Simulation summary

formula, space group, case, method, remark, result
blue gold (AuIn2), -, under biaxial strain of -0.5% in the (001) plane, MACE-MPA-0 (machine-learned potential), -, strain energy E_s 0.281 meV per atom; mean biaxial stress (tension positive) -0.362 GPa
LaLuAl2O6, #155, "+2.4% biaxial strain in (0001), no Poisson relaxation", GGA-PBEsol, doubtful, strain energy E_s 17.95 meV per atom
tetragonal perovskite SrZrO3, -, "+2.4% biaxial strain in (001), no Poisson relaxation", rigid-ion Morse (force field), -, strain energy E_s 17.43 meV per atom; mean biaxial stress (tension positive) 7.753 GPa
Nb6AsP5, #44, under uniaxial strain of +2.4% in the [010] direction, MACE-MPA-0 (machine-learned potential), -, strain energy E_s 7.305 meV per atom; uniaxial stress (tension positive) 6.030 GPa
hexagonal close-packed La, -, under biaxial strain of +1.6% in the (0001) plane, r²SCAN, doubtful, strain energy E_s 3.482 meV per atom
InGaSe2, #160, under biaxial strain of -2.4% in the (0001) plane, PBEsol+D3(BJ), -, strain energy E_s 9.998 meV per atom; mean biaxial stress (tension positive) -2.657 GPa
MnCo6Pt, #123, under uniaxial strain of +1% in the [110] direction, PET-OMat-S (machine-learned potential), -, strain energy E_s 0.767 meV per atom; uniaxial stress (tension positive) 2.081 GPa
Hf5Ti3N8, #12, sheared by +3.6% between the [010] and [001] axes, MACE-MPA-0 (machine-learned potential), -, strain energy E_s 5.716 meV per atom; shearing stress 4.660 GPa